Within PET-OMat-S (machine-learned potential), the Co-Cu-Al compound Co2CuAl2 (R3m) is found to have a bulk modulus K of 128 GPa.
Within Stillinger-Weber (force field), Hg10SSe8Te (Cm) is found to have a bulk modulus K of 52 GPa.
Within DFT-PBEsol, 6R-CaSi2 (R-3m) is found to have a bulk modulus K of 66 GPa.
Within MACE-MPA-0 (machine-learned potential), the Au-Li-Ga compound AuLiGa (F-43m) (lattice fixed to that of AuZnGa) is found to have a bulk modulus K of 48 GPa.
Within DFT-r2SCAN, LiPt (Pm-3m) is found to have a bulk modulus K of 122 GPa.
In3AlSbN3 (Pmm2) was studied in PET-MAD-S 1.6 (machine-learned potential), where its bulk modulus K equals 102 GPa.
TiMoS4 (P-6m2) was studied in GFN1-xTB (tight binding) (remark: doubtful: it relaxed to a cell whose proportions differ from the given one's by over 8%), where its bulk modulus K equals 54 GPa.
Within PET-OMat-S (machine-learned potential), CrW (Cmmm) is found to have a bulk modulus K of 252 GPa.